Compound & Symmetry & Theory & Remark & Enthalpy of mixing ΔH$_{mix}$ from the P21/m end members CsHS and CsHSe [meV/atom] \\
\hline
Cs2H2SeS & Pm & PET-OMat-S+D3(BJ) (machine-learned potential) & - & 3.280 \\
Cs$_{4}$H$_{4}$Se$_{3}$S & Cm & r²SCAN+D3(BJ)-ATM & doubtful: it includes the strain energy of another functional's geometry & 1.623 \\